Computed values

1. TiAl3 [Fmmm]: DFT (PBEsol) atomic volume 15.6 Å³ per atom
2. CsUZrTe5 [Pmma, No. 51]: DFT (PBEsol) electronic DOS in a window of about ±0.4 eV centered on the Fermi energy 0.904 states/eV per atom, spin polarization ratio near the Fermi energy 68.79 %, largest on-site spin moment 1.813 μB
3. CoAuSn4, (10-10) film, about 8 Å thick ({211} on the underlying cubic axes): BEEF-vdW work function Φ 4.53 eV
4. Y8CTe4Se3 [R-3m], neutral C-on-Se antisite, 32-atom cell: DFT (PBEsol) electronic DOS in a window of about ±0.4 eV centered on the Fermi energy 0.350 states/eV per atom
5. La4PdAg3 [P4/mmm, No. 123], (110) face, t_film = 5.3 Å: HSE06 hybrid DFT electronic DOS in a window of about ±0.2 eV centered on the Fermi energy 1.041 states/eV per atom
6. Y2RhSn [P21/m, No. 11], (010) face, t_film = 3.9 Å: r2SCAN meta-GGA work function Φ 3.59 eV
7. SnGe2 [Cmcm, No. 63], (001) face, 10.3 Å layer with hydrogen surface passivation: MS-B86bl electronic DOS in a window of about ±0.2 eV centered on the Fermi energy 0.052 states/eV per atom
8. NiGe [P4/nmm], (001) surface, 19.2 Å film: OFR2 (remark: doubtful) electronic DOS in a window of about ±0.2 eV centered on the Fermi energy 0.493 states/eV per atom
9. Ta7Cr [R-3m]: r2SCAN meta-GGA a 9.172 Å, length of lattice vector c 11.38 Å
10. RhPt3 [R-3m, No. 166], (10-10) face, t_film = 7.9 Å: DFT (PBEsol) surface formation energy 2.24 J m⁻²
11. Sn2Te3 [R-3m], P substituting for Te (3-fold site), 1 in 21: PET-OMAD-S (machine-learned potential) (remark: doubtful: it includes the strain energy of another functional's geometry) ΔE_sub 0.82 eV
12. MgCd3Zn2O6 [R3, No. 146], neutral oxygen vacancy (site 1 of 4), 24-atom supercell, elemental reference states: r2SCAN meta-GGA E_form 2.50 eV
13. Zr2HfMoC4 [P2/m]: r2SCAN meta-GGA electronic DOS in a window of about ±0.4 eV centered on the Fermi energy 0.337 states/eV per atom
14. Zr4In2N [I41/amd]: HISS calculated Eg 0.00 eV
15. Ti3TaRu2 [P4/mmm], (110) surface, 6.5 Å film: HSE06 hybrid DFT electronic DOS in a window of about ±0.2 eV centered on the Fermi energy 0.520 states/eV per atom
16. SrMgTiPt2 [I-4m2, No. 119], (100) face, t_film = 4.3 Å: HSE06 hybrid DFT electronic DOS in a window of about ±0.2 eV centered on the Fermi energy 0.587 states/eV per atom